According to PBE, the Sc-Mg-Pt-Sn compound ScMg5Pt6Sn3 (P3m1, trigonal) has a volume of 19.6 Å³ per atom.